PBE run on zinc-blende Si0.5Ge0.5, neutral point defect V_Si, 54-atom host supercell finished: calculated occupied-unoccupied gap = 0.000 eV, calculated largest E_g near the Fermi energy = 0.212 eV [expt.: Si0.5Ge0.5 (alloy, amorphous): optical gap 1.45 eV (film, hydrogenated a-Si,Ge:H, about 50 at.% Ge, glow discharge, Tauc plot)]
AM05 run on hexagonal Y2Sr2CP2 (P-6m2), neutral point defect V_C, 28-atom host supercell finished: average DOS within approximately ±0.4 eV of the Fermi level = 0.384 states/eV per atom
PBE run on cubic CoFe3Ti4 (Im-3m) finished: magnetic moment per atom = 0.10 Bohr magnetons per atom
PBEsol run on rhombohedral CdCaLi4Ge2 (R-3m), point defect Sc_Ca, 1 of 4 replaced finished: average DOS within approximately ±0.4 eV of the Fermi level = 0.265 states/eV per atom